beta-Si3N4 [P63/m], C on Si's site next to Ti on Si's site, charge +1, spin 1/2, about C1 symmetry, nucleus: N with 2 Si at 1.72 Å and 1 Ti at 1.88 Å, 2.77 Å from the atom with the most spin
functional: HSE06
¹⁴N principal hyperfine coupling constant (smallest in magnitude): 2.94 MHz
nitrogen-14 hyperfine interaction tensor eigenvalue with the middle absolute value: 3.04 MHz
¹⁴N hyperfine A-tensor eigenvalue with the largest absolute value: 15.9 MHz
core-polarization contribution to the ¹⁴N isotropic hyperfine coupling constant: -4.14 MHz